Calculated properties

Within LDA, a B_Si center in orthorhombic barium orthosilicate (sublattice concentration 1/4) is found to have a net spin moment of the cell of 1 μB and a largest spin moment on one atom of 0.286 μB. Within r2SCAN+rVV10, a neutral V_Al center in AlFeF6 (P-31c, trigonal) (48 atoms/cell) is found to have a net spin moment of the cell of 27 μB and a largest spin moment on one atom of 3.670 μB. A Ga_Ge center in GeSi4C4Sn (I-4, tetragonal) (sublattice concentration 1/4) was studied in mTASK, where its net spin moment of the cell equals 1 μB and its largest spin moment on one atom equals 0.175 μB. A neutral W-on-Ti antisite in WTi2VO8 (Cmmm) (24-atom cell) was studied in HISS (remark: not the ground state), where its net spin moment of the cell equals 6 μB and its largest spin moment on one atom equals 2.159 μB. Within LDA, a Pb_Y center in orthorhombic lanthanum yttrium oxide (Pnma, orthorhombic) (sublattice concentration 1/8) (remark: doubtful) is found to have a net spin moment of the cell of 0.434 μB and a largest spin moment on one atom of 0.164 μB. Within PBEsol, a P_O center in Ba4O3 (P-43m, cubic) (sublattice concentration 1/12) (remark: doubtful) is found to have a net spin moment of the cell of 0.185 μB and a largest spin moment on one atom of 0.002 μB. Within PBEsol, a Ga_Pt center in β-platinum dioxide (Pnnm, orthorhombic) (sublattice concentration 1/8) (remark: doubtful: the moment doesn't fit the electron count, so bands are partly filled on this k-mesh) is found to have a net spin moment of the cell of 0.798 μB and a largest spin moment on one atom of 0.059 μB. Within r2SCAN, a Pb_In center in MnIn2TeO8 (Cmmm, orthorhombic) (sublattice concentration 1/4) is found to have a net spin moment of the cell of 6.926 μB and a largest spin moment on one atom of 3.013 μB.